Calculated properties

A surface Zn atom (bonded to 3 O, and to C of the adsorbate; 0.3 Å above the adsorbate-free surface's top heavy atom) beside the adsorbed product of the step InMe3 → InMe2* + Me* on bare wurtzite ZnO(10-10) (coverage 0.75 per nm²) was studied in PBEsol ΔSCF on r2SCAN+rVV10 geometries (remark: its lab check passed, but had no case like this; the product may have lower forms), where its ΔBE(Zn 2p3/2) vs. the substrate peak equals -0.22 eV.